Calculated properties

Cs2AgAuCl6 (I4/mmm), +1.6% uniaxial strain along [001] by PBEsol => a 7.182 Å, c-axis length 11.16 Å, density 4.519 g/cm³, average nearest-neighbour interatomic distance 2.598 Å, shortest Cl–X distance (X in the first shell) 2.329 Å, distance from chlorine to the furthest atom in its first coordination sphere 2.370 Å [lab value: unstrained Cs2AgAuCl6 (tetragonal perovskite superlattice, I4/mmm): a = 7.38, c = 11.01 Å]
Ga$_{5}$AlP$_{2}$Sb$_{4}$ (C2) by r2SCAN => a 17.64 Å, unit-cell parameter b 5.922 Å, c-axis length 5.907 Å, density 4.976 g/cm³, average nearest-neighbour interatomic distance 2.476 Å, angle between the a and c axes of the conventional cell 90.03 deg